Calculated properties

## Si substituting for Ni at the Σ3 (111)[1-10] symmetric tilt grain boundary in fluorite NiSi2, substituting for Ni 2.1 Å from the boundary plane, one antisite atom per 0.88 nm²
r²SCAN results
remark: not checked against measurements
segregation energy relative to a substitutional site in bulk NiSi2 (negative = favorable segregation): -0.99 eV